Calculated properties

Within HSE, the Fe-Pt-Ni compound Fe$_{2}$Pt$_{3}$Ni$_{2}$ [C2/m] is found to have a calculated band-gap energy of 0.00 eV. Within r²SCAN, Cd$_{3}$Mg$_{2}$Se$_{3}$Te$_{2}$ [R3m] (external pressure of 4 GPa) is found to have a DOS within ~0.2 eV of E$_{F}$ of 0.111 states/eV per atom. the Y-Ti-Pt compound YTiPt$_{6}$ [P4/mmm] was studied in GGA-PBEsol, where its calculated band-gap energy equals 0.00 eV. RbRuO$_{3}$ (rubidium ruthenium oxide) [P2$_{1}$/c] was studied in GGA-PBEsol (remark: not the ground state), where its mean atomic volume equals 20.9 A^3/atom.